Calculations on a 2D sheet of GeBi2S4 with PBE (remark: doubtful) yield an E_vac − EF of 6.18 eV. With PBE, we obtain for a 2D sheet of FeI2 (biaxial in-plane strain ε = -2.4%) an E_vac − EF of 4.86 eV. Calculations on a 2D sheet of FeTe with MS2 yield an E_vac − EF of 4.34 eV. With LDA, we obtain for a 2D sheet of PbTiTe3 (remark: doubtful) an E_vac − EF of 4.92 eV. With PBEsol, we obtain for a 2D sheet of CdO an E_vac − EF of 4.84 eV. With PBEsol, we obtain for a 2D sheet of TiSnTaTe6 (remark: doubtful) an E_vac − EF of 4.84 eV. With LDA, we obtain for a sheet of As an E_vac − EF of 4.18 eV. Calculations on a 2D sheet of TiTe2 with AM05 (remark: doubtful) yield an E_vac − EF of 4.77 eV.